Computed values

Crystal	Space group	System	experiment	Method	Remark	Result
Ga1 Rb1 Se2	C2/c	-	-	r2SCAN+rVV10, with faces that a learned potential relaxed and DFT didn't	-	formation energy of a 5 nm particle, from slabs that a learned potential relaxed and DFT didn't -1.039 eV per atom
CrSi2-type NbGe2	-	ion: Ge, by: vacancy, directions: 1	-	r2SCAN (on a learned potential's structures, which DFT didn't relax again where its forces were small, with any size correction from that potential's own relaxations)	-	migration barrier for Ge by vacancies along the easiest path 0.34 eV
Mg1 O1 Sc2	R-3m	-	-	r2SCAN+rVV10	-	elongation of the equilibrium shape 1.1; flatness of the equilibrium shape 1; share of the equilibrium shape on its main form of face 45 %; mean surface energy of the equilibrium shape 1.27 J/m²; formation energy of a 5 nm particle -1.435 eV per atom; sphericity of the equilibrium shape 0.94
Cr1 Rh2 Te4 (20-1)	C2/m	-	-	r2SCAN meta-GGA	-	surface energy 0.34 J/m2
Al3 Co3 Si4	Im-3m	-	-	DFT (PBEsol)	-	volume 13.0 Å³/atom
Ca4 Fe9 O17	P1	-	-	r2SCAN+U+rVV10	-	energy of formation -2.14 eV/atom
NbPd6Cd	P4/mmm	(112) surface	-	r2SCAN meta-GGA	-	surface energy 1.65 J/m2
Mg6Ag3Cd	P21/m	-	-	r2SCAN meta-GGA	-	density 5.02 g/cm³; energy above competing phases 11 meV/atom; cohesive energy 2.15 eV/atom; states at Fermi level 0.27 per eV per atom
tetradymite (Bi2Te2S)	-	-	density 7.237 g/cm³ (tetradymite, natural mineral)	rev-vdW-DF2	-	density 7.36 g/cm³; energy above competing phases -14 meV/atom
Br2 F1 La1	P63/mmc	-	-	r2SCAN meta-GGA	-	density 4.69 g/cm³; energy above competing phases -6 meV/atom; cohesive energy 4.92 eV/atom
Ca2 O4 Zr1	P4122	-	-	HSE06 hybrid DFT	-	calculated least direct gap 5.84 eV; density 3.77 g/cm³; energy above competing phases 17 meV/atom
alpha'-Sr2SiO4	Pnma	(011) surface	-	r2SCAN+rVV10	-	surface energy 1.13 J/m2
Ag1 Al1 Cd1 Te3	Cm	-	-	r2SCAN meta-GGA	-	energy of formation -0.46 eV/atom
Li2 Sm2 Zn15	R-3m	-	-	r2SCAN meta-GGA	-	volume 15.8 Å³/atom
In1 Rh2 Y2 (201)	P4/mbm	-	-	r2SCAN meta-GGA	-	work function 3.56 eV
ordered BeSnAs1.5P0.5	C2	-	-	HSE06 hybrid DFT	-	volume 21.5 Å³/atom
Ge3 Y4	I-43d	-	-	r2SCAN+rVV10	-	net moment 0.00 μB/atom
Ti6C5	C2/m	(131) surface	-	the study of adsorption in HSE06 (starting from r2SCAN's structures)	-	adsorption energy of O by HSE06 -2.925 eV
O4 Pd2 Y1	I41/a	-	-	r2SCAN meta-GGA	-	density 7.35 g/cm³; energy above competing phases -20 meV/atom; cohesive energy 5.19 eV/atom; states at Fermi level 0.34 per eV per atom
CsSmO2	P63/mmc	-	-	HSE06 hybrid DFT	4f levels left out	calculated least direct gap 4.36 eV
Ba2 Gd1 Mo1 O6	I4/m	-	-	r2SCAN meta-GGA	-	volume 15.1 Å³/atom
KCu4Sb2	R-3m	-	-	DFT (PBEsol)	-	net moment 0.00 μB/atom
Bi7 Br8 Rh1	P21/c	S interstitial (S_i)	-	the study of a defect (r2SCAN+rVV10, against HSE06's band edges)	-	defect's formation energy in mid-gap, under the growth that favours it 1.09 eV; interstitial's formation energy in mid-gap, from its element 0.21 eV
O3 Pb1 Te1	P41	-	O3 Pb1 Te1 (cubic): density 7.51 g/cm³ (X-ray density)	r2SCAN meta-GGA	-	density 7.37 g/cm³; energy above competing phases -10 meV/atom; cohesive energy 3.94 eV/atom